Crystal	Space group	System	Theory	Remark	Result
CdNiSn2N4	P2221	2 + 2 superlattice	SevenNet-l3i5 (machine-learned potential)	-	bulk elastic modulus 122 GPa
Co3Pt	P4/mmm	-	HSE12	-	magnetization M 1.7 μ_B/atom
KCuC2	P4/mmm	-	GGA-PBEsol	-	hole conductivity effective mass (directional harmonic mean) 1.017 m0; Γ-point frequency of the computational cell's topmost phonon branch 1960 cm-1
Ti2Pt2CuPdAu2	P-4m2	1 + 1 superlattice	LAK	doubtful: it includes the strain energy of another functional's geometry	ΔHf -0.5 eV/atom